| Crystal | Space group | Case | Method | Remark | Result |
|---|---|---|---|---|---|
| a-InGaZnO (In:Ga:Zn = 2:1:3) | - | Zn atom (bonded to 4 O at 1.91 to 2.08 Å), pristine, quenched model 6 | HSE06 on r²SCAN geometries | such values missed their lab check; a learned potential made the glass | quadrupole coupling C_Q of ⁶⁷Zn -13.1 MHz |
| amorphous In-Ga-Zn oxide (In:Ga:Zn = 10:1:1) | - | O atom (bonded to 3 In; 3.99 Å from the defect) at interstitial H (charge +1; as a hydroxyl; nearest metals In at 2.5 Å, In at 2.6 Å, In at 2.6 Å, In at 2.8 Å and In at 3.1 Å) | LAK on r²SCAN geometries | such values missed their lab check; a learned potential made the glass; includes a lasting rearrangement of the glass | quadrupole coupling C_Q of ¹⁷O 2.93 MHz |
| interstitial H near the interface of Si3N4 on the polar faces of GaN | - | 1.0 Å into the amorphous Si3N4 from interface 1, the Ga face, (0001), of GaN against Si3N4, bonded to 1 N at charge +1, bonded to 1 Si at charge -1 | HSE06 | one site in one model; the defect moves or rebonds away from this site; this method missed its lab check; includes rebonding | mass-weighted displacement ΔQ between the charge states (+1/-1) 7.1 amu^½ Å |
| hydrogenated amorphous Si network (H12Si108) in which 10% of the atoms are H | - | reaction Si-H + HCl → Si-Cl + H2 of one molecule with one Si-H bond, at one representative 1.5 Å bond, attacked Si with bond lengths Si–H 1.50 Å and Si–Si 2.33, 2.35 and 2.48 Å, leaving H bonded to 1 Si | rev-vdW-DF2 on r²SCAN+rVV10 geometries | not checked against measurements; a learned potential made the glass; some cells of the glass have a lower form | energy of the molecule beside the bond before it reacts (relative to the free gas and the empty glass) 0.76 eV |
| adsorbed CH3CH2OH on Me-amd-precovered (2.5 nm⁻²) Ir(111) | - | 1.61 nm² cell, Me-amd: N,N'-dimethylacetamidinate | rev-vdW-DF2 | this method missed its lab check on clean surfaces; the clean surface's cell may differ in width; it binds differently on the clean surface | change in adsorption energy from the clean surface (positive if weaker) -0.01 eV |
| polar orthorhombic (Pca21) ZrO2 with Al on 6.25% of the cation sites and H on 3.12% of the anion sites | - | stress-free, one quasi-random Zr30Al2O62H2 cell | r²SCAN+rVV10 | - | effective coordination number of H 2.9; mean bond length of H 2.048 Å |
| reaction AlH2(Me-amd)* → AlH(Me-amd)* + H* on Al/Cu-terminated η2-CuAl(001) (axes b < c < a) | - | Me-amd: N,N'-dimethylacetamidinate | RPBE//rev-vdW-DF2 | this method puts whole depositions too far uphill | reaction energy (each species adsorbed separately) -0.27 eV |
| amorphous In2O3 | - | In atom (bonded to 6 O; 2.63 Å from the defect) at interstitial H (charge +1; as a hydroxyl; nearest metals In at 2.6 Å, In at 2.6 Å, In at 2.6 Å, In at 2.7 Å and In at 2.8 Å) | HSE06 on r²SCAN geometries | such values missed their lab check, which had only other elements; a learned potential made the glass | quadrupole coupling C_Q of ¹¹⁵In -146 MHz |
| second transition state (TS2) in the mechanism by which H3PO4 cleaves the Si–O bond of Si(OSiH3)F2-OSiH3 (a cluster representing SiO2) in water | - | 6 further explicit waters, etchant at 1 mol/L, associative path; at this point: 3 H transfers | B3LYP-D4/C-PCM | - | Si-O distance (bond to the leaving group) 1.806 Å; magnitude of the imaginary frequency 396 cm-1 |
| wurtzite ZnO with Si on 2.08% of the cation sites and compensating vacancies on 2.08% of the cation sites | - | stress-free, one quasi-random Zn46SiO48 cell | r²SCAN+rVV10 | - | mean internal parameter u 0.3800 |
| AlCl2F(ads) → AlCl2(ads) + F(ads) on Al-terminated NiAl(100) | - | - | harmonic transition-state theory on optB88-vdW//rev-vdW-DF2 | the same calculation in rev-vdW-DF2 missed its lab check on barriers | log10 of the forward rate constant in s⁻¹ (200 °C) 8.1; log10 of the forward rate constant in s⁻¹ (300 °C) 9.0; log10 of the forward rate constant in s⁻¹ (400 °C) 9.6; log10 of the backward rate constant in s⁻¹ (300 °C, per site at unit coverages) 9.4; log10 of the reaction probability per collision from the gas (300 °C) 0.0 |
| gas-phase oxidative addition Ru(chd)(CO)2 + HF → RuH(chd)F(CO)2 | - | chd: 1,3-cyclohexadiene | PBE0-D3(BJ)//ωB97X-D3(BJ) | the same calculation in ωB97M-V missed its lab check on transition metals' reaction enthalpies | reaction enthalpy at 298 K -16.9 kJ/mol |
| SiH3I adsorbed on Co/Si-terminated CoSi2(110) | - | - | optB88-vdW//rev-vdW-DF2 | the same calculation in rev-vdW-DF2 missed its lab check | adsorption energy (negative if bound) -1.35 eV; formation energy (against SiH4(g), HI(g) and H2(g)) -2.02 eV |
| α-cristobalite SiO2(101) with 4.9 single silanols per nm² | - | band of the O-H stretch of weakly hydrogen-bonded OH bonded to Hf and Si (mixed with the O-H stretch of hydrogen-bonded OH bonded to Si; one mode per cell) at the reacting site after the step O-HfCl3* + glycol → O-HfCl2(OCH2CH2OH)* + HCl (earlier: HfCl4 binds at O-H and loses Cl as HCl), 1.6 nm² cell | rev-vdW-DF2 | the product may have lower forms | mean length of the stretching bonds 0.981 Å |
| In0.5Ga0.5As(110) at zero adsorbate coverage | - | 1.46 nm² supercell | r²SCAN+rVV10 | the alloy is an ordered stand-in | highest occupied level of the slab's upper half (relative to vacuum) -5.14 eV; lowest unoccupied level of the slab's upper half (relative to vacuum) -4.00 eV |
| clean Si(111) 2×2 adatom reconstruction | - | band of the antisymmetric Ge-H stretch of GeH3 bonded to Si (4 modes per cell) at the reacting site after the step Ge2H6(g) → GeH3* + GeH3* (at an adatom and the nearest rest atom (bare Si and bare Si)), 1.5 nm² surface cell | r²SCAN+rVV10 | the product may have lower forms | mean length of the stretching bonds 1.530 Å; Cartesian force constant between the bond's two atoms (along the bond) 15.6 eV/Å² |
| cyclo[C(CH3)(SiCl3)CHCHCHCH] adsorbed on Si-terminated ZrSi2(021) (axes c < a < b) | - | - | r²SCAN+rVV10//rev-vdW-DF2 | the same calculation in rev-vdW-DF2 missed its lab check | adsorption energy (negative if bound) -1.25 eV; formation energy (against CH4(g), SiH4(g), HCl(g) and H2(g)) 3.52 eV |
| ordered Ga0.125Al0.875N | Cm, monoclinic | point defect K_Al, ordered alloy, 2a site coordinated by 4 N at an average distance of 1.90 Å, under the growth conditions most favorable for this defect, Δμ_K = -0.18 eV and Δμ_Al = -2.23 eV relative to the elemental phases | r²SCAN with HSE06 band edges + a polaron self-interaction correction | a lower state may be missing; not converged with the cell's size; not checked against measurements | formation energy with Fermi level at valence band top (charge -1) 8.87 eV |
| bare hexagonal La2O3(0001) | - | recoil ejection of O from the surface, kick along the outward normal to the O atom, which has 3 O-La bonds to the surface and is outermost, 1.20 nm² cell at 0 K, one trajectory after a recoil of 10.56 eV | r²SCAN molecular dynamics | - | gain in potential energy (at 4.83 fs) 0.71 eV; gain in potential energy (at 9.97 fs) 2.58 eV; gain in potential energy (at 14.81 fs) 4.46 eV; gain in potential energy (at 21.71 fs) 6.31 eV; gain in potential energy (at 30.02 fs) 7.29 eV; gain in potential energy (at 37.79 fs) 7.84 eV |
| reaction AlH3(N(CH3)3)* → AlH2(N(CH3)3)* + H* on Al-terminated Al3Ti(110) precovered with 17.9 Ti per nm² | - | supercell area of 1.4 nm² | rev-vdW-DF2 | the surface itself rearranges; the program warned about an electronic state | Al-H distance in the transition state (breaking bond) 2.67 Å; magnitude of the transition state's imaginary frequency (rigid slab) 35 cm-1; net Bader charge on the adsorbate in the transition state -1.55 e; zero-point correction to the forward barrier -0.04 eV |
| fluorinated bixbyite Y2O3(111) slab with 3.1 bridge-site F atoms per nm² of surface | - | C atom (in C5H7O2; bonded to 3 H and C; one of 2 alike) of reacted acetylacetone (enol) (split into C5H7O2 (on Y) and H (on O)), 0.52 nm⁻² coverage | PBEsol ΔSCF on r²SCAN+rVV10 geometries | its lab check passed, but had no case like this; other products may be lower | core-level C 1s binding energy (from the vacuum level of the adsorbate-free surface, calibrated to one measured line) 290.01 eV |
| NH2/NH-terminated β-Si3N4(0001) (6.0 NH2 nm⁻², 6.0 NH nm⁻²) | - | band of the symmetric C-H stretch of CH3 bonded to N (mixed with the C-H stretch of CH3 bonded to N; 2 modes per cell) at the reacting site after the step N-H* + Mo(NtBu)2(NMe2)2 → N-Mo(NtBu)2(NMe2)* + HNMe2, 1.5 nm² surface cell | PBEsol | not checked against measurements; the product may have lower forms | infrared intensity (per cell, field normal to the surface) 44 km/mol |
| Si-Si scission by HF2⁻(aq) (Si model cluster: Si(OH)3-SiH2F) | - | 3 added explicit waters, c(etchant) = 1 mol/L, along the associative path | ωB97M-V/SMD//B3LYP-D4 | this method missed its lab check; the change with temperature is unreliable | Gibbs energy barrier at 80 °C (largest rise from the reactants or any minimum reached first) 66.2 kJ/mol; log10 of the Eyring rate per bond in s⁻¹ (80 °C, 1 mol/L of etchant) 3.1 |
| amorphous Nb2O5 | - | reaction Nb-O + HF → Nb-F + H-O of one molecule with one Nb-O bond, at one 1.83 Å bond picked as typical, with the attacked Nb bonded to 5 O, and the leaving O to 2 Nb at an angle of 136° to the bond | PBE0-D3(BJ) on r²SCAN+rVV10 geometries | not checked against measurements; a learned potential made the glass; the search is unsure in glasses with a metal | energy of the molecule beside the bond before it reacts (relative to the free gas and the empty glass) -0.44 eV |
| dissociation of adsorbed SiHF3 into adsorbed SiHF2 and F on Mo/Si-terminated tetragonal MoSi2(110) | - | - | optB88-vdW//rev-vdW-DF2 | the same calculation in rev-vdW-DF2 missed its lab check; it probably has a faster way to split | activation barrier from the adsorbed reactant 1.10 eV; energy of the transition state relative to the gas-phase reactant 0.04 eV |
| a-InGaZnO (In:Ga:Zn = 3:2:1) | - | Ga atom (bonded to 4 O; 2.88 Å from the defect) at interstitial H (charge -1; as a hydroxyl; nearest metals Ga at 2.3 Å, In at 2.3 Å, In at 2.6 Å, In at 2.9 Å and Ga at 2.9 Å) | r2SCAN | such values missed their lab check; a learned potential made the glass; it may ionize in a larger cell; metals trap two of the electrons, and in HSE06 such forms are almost never as stable as charge +1 | quadrupole coupling C_Q of ⁷¹Ga 15.4 MHz; field-gradient asymmetry η 0.32 |
| monoclinic ZrO2 | - | La_Zr-N_O complex, charge +1, spin 1/2, on the O site with 3 Zr at a mean 2.09 Å, about C1 symmetry, nucleus: O with 1 N at 1.38 Å and 3 Zr at 2.29 to 2.33 Å, 1.38 Å from the atom with the most spin | r²SCAN on HSE06 geometries | in a test radical the isotropic part was over 25% off the all-electron value | isotropic ¹⁷O hyperfine coupling a -24.4 MHz; axial ¹⁷O hyperfine coupling b (A∥ = a + 2b) -23.1 MHz |
| alpha-GaN | - | point defect Sr_Ga, charge +1, spin 1, about Cs symmetry, nucleus: N with 4 Ga at 1.92 to 1.96 Å, 2.84 Å from the atom with the most spin, mean of 2 alike | r²SCAN on HSE06 geometries | - | quadrupole coupling eQVzz/h of ¹⁴N 0.29 MHz; net spin on the atom (in its Voronoi cell) 0.066 electrons |
| reaction [B(H2PO4)(OH)2(H2O)] + H3PO4 ⇌ [B(H2PO4)2(OH)(H2O)] + H2O in aqueous solution | - | ligand, in any protonation state: phosphate | ωB97M-V/SMD//B3LYP-D4 with 12 explicit outer waters | not checked against measurements, and ωB97M-V/SMD's mean absolute error on binding constants is 2.5 log units | log10 of the equilibrium constant at 25 °C -0.9; standard Gibbs energy of reaction at 25 °C 5.3 kJ/mol |
| a-InGaZnO (In:Ga:Zn = 1:4:1) | - | O atom (neighbours Ga at 1.91 Å (which has 5 O), Zn at 2.12 Å (4 O), In at 2.12 Å (5 O), In at 2.37 Å (6 O); 2.41 Å from the defect) at an O vacancy (charge +2; the missing O was bonded to 2 Ga and 1 Zn; nearest metals Ga at 1.9 Å, Zn at 2.1 Å, Ga at 2.6 Å, Ga at 3.4 Å and Ga at 3.4 Å) | r²SCAN with half a core hole | such values missed their lab check; a learned potential made the glass; includes a lasting rearrangement of the glass | shift of the onset of the O K-edge absorption (relative to the same atom without the defect) 0.28 eV; shift of the centroid of the O K-edge absorption (relative to the same atom without the defect) -0.04 eV |
| elementary step CH2CO* + * → CHCO* + H* on Cu(111) | - | - | harmonic transition-state theory on r²SCAN+rVV10//rev-vdW-DF2 | the same calculation in rev-vdW-DF2 missed its lab check on barriers | log10 of the forward rate constant in s⁻¹ (200 °C) 5.1; log10 of the forward rate constant in s⁻¹ (300 °C) 6.4; log10 of the forward rate constant in s⁻¹ (400 °C) 7.4; log10 of the backward rate constant in s⁻¹ (300 °C, per site at unit coverages) 3.4; log10 of the reaction probability per collision from the gas (300 °C) -4.8 |
| amorphous InGaZnO4 generated with a cooling rate of 3 K/ps | - | O atom (bonded to 2 In and 1 Ga; 3.90 Å from the defect) at interstitial H (charge -1; as H on metal; nearest metals In at 1.8 Å, Zn at 2.5 Å, Ga at 2.9 Å, In at 3.1 Å and Ga at 3.1 Å) | r2SCAN | not checked against measurements; a learned potential made the glass; usually not the lowest form at this charge; includes a lasting rearrangement of the glass; without the cell's charged background, about 0.2 eV higher per unit of positive charge; with the core hole its sign may differ | initial-state O 1s binding-energy shift (relative to its element's mean in the defect-free film) -0.49 eV; initial-state O 1s binding-energy shift (relative to the same atom without the defect) -0.10 eV |